Simulation summary

* SrHgO₂, thin (11-20)-oriented layer, about 12 Å thick, with Mg for the outermost Hg: HSEsol theoretical minimum direct band gap 3.567 eV
* CoCu₅Al (100) (I4mm, No. 107), 6.5 Å film: PBEsol+DMFT largest long-lived d-shell local moment in the paramagnetic state 1.732 Bohr magnetons, maximum short-time (τ = 0) d-shell moment 1.898 Bohr magnetons
* VWFe2 (P4/mmm), (110) surface, 7.8 Å film: PBEsol N(E) within ~0.2 eV of EF 1.049 states/eV per atom
* CaMg6Zn6 (P6/mmm), (10-11) surface, 12.6 Å film: HSE06 (remark: doubtful) N(E) within ~0.2 eV of EF 0.284 states/eV per atom